Calculated properties

HSE06 hybrid DFT run on diamond cubic Si [Fd-3m], interstitial N, charge 0, spin 1/2, about Cs symmetry, nucleus: Si with 4 Si at 2.29 to 2.36 Å, 2.29 Å from the atom with the most spin, mean of 2 alike (remark: the isotropic part lacks core polarization) finished: ²⁹Si A-tensor principal component of least magnitude = -11.4 MHz, ²⁹Si principal hyperfine coupling constant (intermediate in magnitude) = -12.2 MHz, largest-magnitude principal component of A(²⁹Si) = -16.0 MHz